GaInSc$_2$O$_6$ in #164 by MS2 => reciprocal of the direction-averaged inverse hole effective mass 0.760 m₀
Li2Ni3GaO6 in C2 by r²SCAN => magnetic moment per atom 0.4 μB per atom